Simulation summary

Crystal  Space group  Case  Method  Remark  Result
La8AuZn2  P-1  neutral Zn vacancy, 33-atom cell  PBEsol  -  density of states within about 0.4 eV of the Fermi level 1.229 states/eV per atom
orthorhombic Li7AuN2  Cmmm  N-site Si, 1 in 12  r²SCAN  -  substitution energy 2.26 eV
orthorhombic LaAuAl  Imm2  (100) slab, 4.6 Å film  PBEsol  -  work function 3.43 eV
tetragonal TaW4  I4/m  neutral W-site vacancy, 25-atom cell, Ta-rich  r²SCAN  -  formation energy 4.25 eV
tetragonal Sc4Zr  I4/m  (110) slab, 15.2 Å film  PBEsol  -  theoretical band gap 0.00 eV
tetragonal ordered Zr0.5Ti0.5Fe  P4/mmm  (110) slab, 10.7 Å film  r²SCAN  doubtful  net magnetic moment 0.37 μB/atom
monoclinic LaTaO4  -  Ta-site Sn, 25% Sn  N12  -  net spin moment of the cell 0.999 μB; largest spin moment on one atom 0.160 μB
tetragonal Fe2Al  I4_1/amd  (001) slab, 16.7 Å film  PBEsol  -  net magnetic moment 1.37 μB/atom
TaNb4N5  Cm  -  AM05  -  density of states within about 0.4 eV of the Fermi level 0.148 states/eV per atom
tetragonal PdAuSn  I4mm  Au-site Cd, 1 in 9  mBEEF  doubtful: it includes the strain energy of another functional's geometry  substitution energy 0.20 eV
monoclinic ordered InP0.75As0.125Sb0.125  Pm  neutral antisite Sb on the In sublattice (site 3 of 8), 32-atom cell  r²SCAN  -  mean outward shift of the defect site's first shell of neighbours 0.071 Å; largest shift of a host atom 0.400 Å
rhombohedral TiAl  R-3m  (10-11) slab, 10.0 Å film  r2SCAN+D3(BJ)-ATM  -  work function 4.21 eV
PuIn  P4/mmm  (101) surface, 10.5 Å film  PBEsol  -  work function 3.62 eV
ZrNb2C3  Immm  neutral Zr vacancy, 30-atom cell  SCAN+rVV10  -  density of states within about 0.4 eV of the Fermi level 0.265 states/eV per atom
tetragonal Fe2Co2Pd  I4/mmm  (101) slab, 10.9 Å film  PBEsol  -  net magnetic moment 1.84 μB/atom
monoclinic ordered InSbSe0.5S0.5  Pm  -  HSE06+D3  -  theoretical band gap 1.49 eV
monoclinic BiSbOS2  Cm  -  vdW-DF3-opt1  -  theoretical band gap 1.22 eV
L12 TaRh3  Pm-3m  Rh-site Nb, 1 in 24  rMS-RPBEl  doubtful: it includes the strain energy of another functional's geometry  substitution energy 1.03 eV
monoclinic La8Ni6CO15  C2/m  -  LDA  -  density of states within about 0.4 eV of the Fermi level 0.493 states/eV per atom; spin polarisation near the Fermi level -19.90 %; largest spin moment on one atom 0.378 μB
InGaAl2B2As6  Pm  -  PBEsol  -  formation energy -0.06 eV/atom
CaAg2Ga2  P4/nmm  -  PBEsol  -  volume 20.1 Å³/atom
tetragonal Cu2CdGeS4  I-42m  -  LDA  -  formation energy -0.51 eV/atom
Ti2W2N3  I4/mmm  -  PBEsol  -  density of states within about 0.4 eV of the Fermi level 0.359 states/eV per atom
monoclinic InGaAl2BSb5  Cm  -  r²SCAN  doubtful: the gap is so narrow that the bands may be inverted  hole mass (harmonic mean over directions) 0.103 m_e